DD-r²SCANH gives RbNa2Li3P2 (R-3m) a calculated band gap of 2.04 eV.

LDA gives C5FeS5 (No. 15) (under 6 GPa) a calculated band gap of 1.28 eV.

HSE06 predicts that calcium indium antimonide (CaIn2Sb) (No. 123) (under 3 GPa) has a calculated band gap of 0.00 eV.

PBEsol+SOC predicts that cobalt nitride (Co6N) (No. 162) (FM ordering) has a calculated band gap of 0.00 eV.